* Fe3Co2K5O10 (I-4): r2SCAN+U magnetic moment per atom 0.10 Bohr magnetons per atom
* Tb2Ir2Al (Immm): r²SCAN (remark: 4f moments left out) magnetic moment per atom 0.00 Bohr magnetons per atom
* Sc3Si (Pm-3m): PBE magnetic moment per atom 0.34 Bohr magnetons per atom
* cubic perovskite VCsF3: r²SCAN magnetic moment per atom 0.00 Bohr magnetons per atom
* NH2Cl3 (P21/m): r2SCAN+D4 magnetic moment per atom 0.00 Bohr magnetons per atom
* KAsO3 (P212121): r²SCAN magnetic moment per atom 0.00 Bohr magnetons per atom
* PdClF (Pmn21): r²SCAN magnetic moment per atom 0.00 Bohr magnetons per atom
* CrMgK2F6 (P4/mbm): r2SCAN+U (remark: the magnetic order is undecided) magnetic moment per atom 0.40 Bohr magnetons per atom
* CsH4 (P63/m): r²SCAN magnetic moment per atom 0.00 Bohr magnetons per atom
* V6TiGe6 (P6/mmm): r²SCAN magnetic moment per atom 0.00 Bohr magnetons per atom
* half-Heusler PtScSb: r²SCAN magnetic moment per atom 0.00 Bohr magnetons per atom
* CdBiSe2I (C2/m): r2SCAN+rVV10 magnetic moment per atom 0.00 Bohr magnetons per atom
* elpasolite CeKCs2F6: r²SCAN magnetic moment per atom 0.10 Bohr magnetons per atom
* CaGa2O(BO3)2 (Ama2): HSE06 magnetic moment per atom 0.00 Bohr magnetons per atom
* tetragonal CrKF3: r2SCAN+U+rVV10 magnetic moment per atom 0.00 Bohr magnetons per atom
* Ca3VN3 (Cmcm): PBE magnetic moment per atom 0.00 Bohr magnetons per atom